Computed values

According to r2SCAN+rVV10, MnZrSe3 [P21/m] has a gap slope with pressure of -74.1 meV/GPa, a calculated gap slope with log volume of 3.58 eV, a calculated least direct gap slope with log volume of 4.12 eV, a log moment slope with log volume of 0.19 and a hydrostatic bulk modulus of 48.3 GPa.

According to r2SCAN+U+rVV10, C12H14MnN4O14 [P-1] has a site moments (Mn) of 4.14 μB.

At the DFT (r2SCAN) level, Ca3Ni4Ga4 [I-43m] shows an elastic constant (C11) of 144 GPa, an elastic constant (C12) of 58.6 GPa and an elastic constant (C44) of 39.1 GPa.

According to DFT (r2SCAN), La3BS6 [Cmc21] has an energy above hull of 78 meV/atom, a cohesive energy of 5.53 eV/atom and a density of 4.15 g/cm³.

According to r2SCAN+rVV10, ScTe3 [Cmcm] has a states at the Fermi level of 0.23 per eV per atom.

According to DFT (r2SCAN), Nb2RhCu [P4/mmm] has a field gradient Vzz (Nb) of -1.58 ×10²¹ V/m², a field gradient's asymmetry (Nb) of 0.75, a quadrupole coupling size (Nb) of 12.2 MHz, a highest NQR line (Nb) of 1.94 MHz, a field gradient Vzz (Rh) of -2.62 ×10²¹ V/m² and a field gradient's asymmetry (Rh) of 0.00.

At the DFT (r2SCAN) level, SrLuIO6 [P-31c] shows an electron density of states mass of 0.66 m_e, an effective density of conduction states at 300 K of 1.4e+19 per cm³, a distance to the next conduction band of 0.37 eV, a hole mass of 5.0 m_e, a hole density of states mass of 7.9 m_e and an effective density of valence states at 300 K of 5.6e+20 per cm³.

According to DFT (r2SCAN), CaYCuAg [F-43m] has a mean Bader charge (Ca) of 1.31 e, a mean Bader charge (Y) of 1.53 e, a mean Bader charge (Cu) of -1.33 e and a mean Bader charge (Ag) of -1.51 e.

At the DFT (r2SCAN) level, V3Cr2Mn [P4/mmm] shows a permittivity at 633 nm (ε1) of 14 and a permittivity at 633 nm (ε2) of 22.

According to DFT (r2SCAN), La8Cu2In [C2/m] has an elastic constant (C46) of -3.3 GPa.

According to DFT (r2SCAN), ScAuZn11 [C2/m] has a volume of 15.1 Å³/atom.

At the r2SCAN shifted to the HSE06 gap level, Na2SnGeO5 [P4/nmm] shows a refractive index at 589 nm (across c) of 1.76 and a refractive index at 589 nm (along c) of 1.78.

According to r2SCAN+rVV10, K3H2I [P-3m1] has a hole mass (in the ab plane) of 3.9 m_e and a hole mass (along c) of 4.3 m_e.

At the DFT (r2SCAN) level, TiTa6W2 [C2/m] shows a nearest neighbours (Ta–W) of 2.75 Å and a nearest neighbours (Ti–W) of 2.83 Å.

According to DFT (r2SCAN), Sr4Ru6O18Cl [I23] has a shear modulus of 42.7 GPa, a Young's modulus of 111 GPa, a Poisson ratio of 0.30, a density of 5.35 g/cm³, a hydrostatic bulk modulus of 90.4 GPa and a universal anisotropy index of 0.48.

According to DFT (r2SCAN), NaPrO2 [I41/amd] has an electron mass (in the ab plane) of 0.48 m_e and an electron mass (along c) of 0.34 m_e.

According to r2SCAN+rVV10, KThBr5 [Cmcm] has an energy above hull of 61 meV/atom, a cohesive energy of 4.03 eV/atom, a density of 4.49 g/cm³ and a formation energy with spin-orbit coupling of -1.928 eV/atom.

At the r2SCAN+U level, CrMoO4 [Cmmm] shows an effective density of valence states at 300 K of 3.8e+19 per cm³, a distance to the next valence band of its spin of 1.26 eV and a distance to the valence top of the other spin of 1.27 eV.

According to DFT (r2SCAN), Nb5Rh6Cu [Immm] has an absorption of a small sphere in water (400 to 700 nm) of 9.0 μm²/μm³ and an absorption of a small sphere in water (700 to 1350 nm) of 3.2 μm²/μm³.

At the DFT (r2SCAN) level, V6CoPd [Pm-3] shows a magnetic moment of 0.09 μB/atom.

According to DFT (r2SCAN), Na4Y3CrS8 [R-3m] has a mean Bader basin volume (Na) of 9.3 Å³, a mean Bader basin volume (Y) of 14.1 Å³, a mean Bader basin volume (Cr) of 10.8 Å³ and a mean Bader basin volume (S) of 31.8 Å³.

At the DFT (r2SCAN) level, Zr3Mo [Imm2] shows a formation energy of 0.01 eV/atom.

At the r2SCAN+rVV10 level, CuCd3Cl8 [C2/m] shows a nearest neighbours (Cu–Cl) of 2.29 Å and a nearest neighbours (Cd–Cl) of 2.59 Å.

At the DFT (r2SCAN) level, YCoAl2 [Cmmm] shows a states at the Fermi level per eV per atom of its element (Y 4d) of 0.48, a states at the Fermi level per eV per atom of its element (Co 3d) of 0.53 and a states at the Fermi level per eV per atom of its element (Al 3p) of 0.23.